Computed values

Crystal; Symmetry; Method; Lowest Fermi level attainable by p-type doping, referenced to the VBM [eV]; n-type Fermi-level limit below EC [eV]
KCdP; P63/mmc; the study of doping limits (r2SCAN, against HSE06's band edges); -0.67; -0.71
Na2PtH6; Fm-3m; the study of doping limits (r2SCAN, against HSE06's band edges); 2.65; -0.27
schafarzikite-type MgSb2O4; -; the study of doping limits (r2SCAN, against HSE06's band edges); 1.02; 0.09
Ba3In2O5Cl2; I4/mmm; the study of doping limits (r2SCAN, against HSE06's band edges); 0.58; 0.09